DFT results

compound & case & method & ¹⁷O A_iso [MHz] & ¹⁷O dipolar hyperfine coupling T (A∥ = a_iso + 2T) [MHz] & e²qQ/h for ¹⁷O [MHz] & N↑ − N↓ in the atom's Voronoi cell [electrons] \\
\hline
m-HfO₂ & Sr_Hf-Cuᵢ associate, charge 0, spin 1/2, about C1 symmetry, nucleus: O with 1 Cu at 1.92 Å and 3 Hf at 2.13 to 2.20 Å, 1.92 Å from the atom with the most spin & PBEsol on HSE06 geometries & -28.2 & -19.3 & -3.49 & 0.115 \\